| Crystal | Symmetry | Case | Functional | Remark | Result |
|---|---|---|---|---|---|
| Zr4V2In3C3 | C2/c | - | DFT (r2SCAN) | - | density of states at the Fermi level 0.42 per eV per atom |
| tetragonal oxygen (O) | P4_2/mnm, tetragonal | - | r²SCAN+rVV10 | - | 2p orbital population per O atom (occupied states) 3.7; mean energy of the filled oxygen 2p states measured from the valence band edge -4.63 eV |
| Ca2PdAu6 | P-3m1 | - | DFT (r2SCAN) | - | average Bader charge of Ca 1.47 e; average Bader charge of Pd -0.34 e; average Bader charge of Au -0.43 e |
| monoclinic Ce2OCl3 | C2/m, monoclinic | - | r²SCAN+U | - | minimum Ce–O interatomic distance 2.37 angstrom; minimum Ce–Cl interatomic distance 2.83 angstrom |
| tetragonal Pd9AgZn2 | P4/mmm, tetragonal | - | DFT (r2SCAN) | - | spectral reflectance R(λ) at 450 nm 62 %; spectral reflectance R(λ) at 550 nm 63 %; spectral reflectance R(λ) at 633 nm 65 %; spectral reflectance R(λ) at 650 nm 65 % |
| Ca2Rh5Ga4 | Fmmm | - | DFT (r2SCAN) | - | shear modulus μ 42.4 GPa; Young's modulus E 113 GPa; Poisson's ratio σ 0.33; density ρ 7.25 g/cm³; incompressibility K 110 GPa; A_U 0.30 |
| monoclinic Na3Fe(BO3)(PO4) | P2_1/m, monoclinic | - | r²SCAN+U | - | V_zz(P) 0.45 ×10²¹ V/m²; EFG asymmetry parameter η at the P site 0.99 |
| antiperovskite Sc3SnC | - | - | DFT (r2SCAN) | - | average atomic basin volume of scandium from Bader analysis 11.6 Å^3; average atomic basin volume of tin from Bader analysis 39.9 Å^3; average atomic basin volume of carbon from Bader analysis 17.8 Å^3 |
| NbPd4Au | C2/m | - | DFT (r2SCAN) | metallic, and in good metals electrons carry most of the heat | bulk modulus divided by modulus of rigidity 3.39; P-wave velocity V_P 4.66 km s⁻¹; transverse wave speed c_T 2.14 km s⁻¹; mean acoustic wave velocity 2.41 km s⁻¹; Debye temperature θ_D 288 K; minimum lattice thermal conductivity κ_min 0.80 W/m-K |
| orthorhombic PaFeSi | Cmcm, orthorhombic | - | DFT (r2SCAN) | - | 6d orbital population per Pa atom (occupied states) 3.3; occupied Pa 6d band center relative to the Fermi level -3.13 eV; 5f orbital population per Pa atom (occupied states) 1.7; occupied Pa 5f band center relative to the Fermi level -1.55 eV; 3d orbital population per Fe atom (occupied states) 6.9; occupied Fe 3d band center relative to the Fermi level -2.15 eV |
| NaLa2InSe4 | P2/m | - | r²SCAN+rVV10 | - | magnitude of the In quadrupole coupling constant 16.0 MHz; highest-frequency In NQR line 2.62 MHz |
| tetragonal BaAu3As | I4mm, tetragonal | - | DFT (r2SCAN) | - | C_abs/V of a small sphere in water (400–700 nm) 18 μm²/μm³; C_abs/V of a small sphere in water (700–1350 nm) 5.6 μm²/μm³ |
| rhombohedral gallium selenate (Ga2(SeO4)3) | R-3, rhombohedral | - | DFT (r2SCAN) | - | energy separation between the two highest valence bands 0.00 eV |
| tetragonal Mn6RuPt | P4/mmm, tetragonal | recoil-free γ-ray resonance absorption by ruthenium-99 | DFT (r2SCAN) | - | ruthenium isomer shift referenced to metallic ruthenium -0.13 mm/s; Ru quadrupole coupling constant 0.03 mm/s; V_zz(Ru) 0.37 ×10²¹ V/m²; EFG asymmetry parameter η at the Ru site 0.46 |
| orthorhombic Fe3Al2B2 | Cmmm, orthorhombic | - | DFT (r2SCAN) | metallic, and in good metals electrons carry most of the heat | bulk modulus divided by modulus of rigidity 1.41; P-wave velocity V_P 7.65 km s⁻¹; transverse wave speed c_T 4.62 km s⁻¹; mean acoustic wave velocity 5.11 km s⁻¹; Debye temperature θ_D 706 K; minimum lattice thermal conductivity κ_min 2.0 W/m-K |
| RbLi6(BO3)2F | Pnma | - | DFT (r2SCAN) | - | bulk modulus divided by modulus of rigidity 1.88; P-wave velocity V_P 6.09 km s⁻¹; transverse wave speed c_T 3.40 km s⁻¹; mean acoustic wave velocity 3.78 km s⁻¹; Debye temperature θ_D 512 K; minimum lattice thermal conductivity κ_min 1.5 W/m-K |
| MnCo4Sn6 | Cm | - | DFT (r2SCAN) | - | 5p orbital population per Sn atom (occupied states) 2.7; occupied Sn 5p band center relative to the Fermi level -3.89 eV |
| monoclinic NiFeBr6 | C2/m, monoclinic | - | r²SCAN+U+rVV10 | - | formation energy -0.45 eV atom⁻¹ |
| orthorhombic YZr5Si5O20(PO4) | C222, orthorhombic | - | DFT (r2SCAN) | - | average atomic basin volume of yttrium from Bader analysis 11.2 Å^3; average atomic basin volume of zirconium from Bader analysis 9.7 Å^3; average atomic basin volume of silicon from Bader analysis 2.8 Å^3; average atomic basin volume of phosphorus from Bader analysis 2.7 Å^3; average atomic basin volume of oxygen from Bader analysis 13.5 Å^3 |
| rhombohedral CsPaF6 | R-3, rhombohedral | - | DFT (r2SCAN) | - | minimum Pa–F interatomic distance 2.10 angstrom; minimum Cs–F interatomic distance 3.10 angstrom |
| tetragonal Na2BaCrO4 | I-42m, tetragonal | - | r²SCAN+U | - | V_zz(Na) 2.54 ×10²¹ V/m²; EFG asymmetry parameter η at the Na site 0.00; magnitude of the Na quadrupole coupling constant 6.40 MHz; highest-frequency Na NQR line 3.20 MHz; V_zz(Ba) -6.48 ×10²¹ V/m²; EFG asymmetry parameter η at the Ba site 0.00 |
| rhombohedral FeRhF6 | R-3, rhombohedral | - | r²SCAN+U shifted to the HSE06 gap | - | n(E ⊥ c) at 589 nm 1.83; refractive index along the c axis at 589 nm 1.89 |
| cubic CoIrZnAl | F-43m, cubic | - | DFT (r2SCAN) | - | formation energy -0.47 eV atom⁻¹ |
| monoclinic Cu(SeO2)2(AsF6)2 | C2, monoclinic | - | hybrid DFT (HSE06) | - | computed E_g 3.89 eV |